Crystal, System, Method, Result
the transition state of the gas-phase protolysis Cu(P(CH3)3)Cp + HI → Cu(P(CH3)3)I + CpH, singlet path, ωB97X-D3(BJ), modulus of the imaginary frequency ω‡ 62 cm⁻¹; total Hirshfeld charge of the reactant 1 fragment 0.05 e
transition state for conversion of SiCl(CH₃)₃ and PH₃ into CH₃Si(CH₃)₂PH₂ and HCl by homogeneous vapor-phase protonolysis, "S = 0 pathway, step 1 of 2", ωB97X-D3(BJ), modulus of the imaginary frequency ω‡ 148 cm⁻¹; internuclear distance R(Cl–P) of the additional bond between the two reactant fragments 2.81 Å; MBO of the extra Cl–P bond between the two reactants 0.15; total Hirshfeld charge of the reactant 1 fragment -0.23 e